Simulation summary

Formula  Symmetry  Case  Method  Cell volume per atom [Å3/atom]
WMo2ReS8  P3m1, No. 156  (0001) plane strained biaxially by -1%  PBE+D3(BJ)  16.9
TiPd4Te6Se4  P3m1, No. 156  -  rev-vdW-DF2  23.3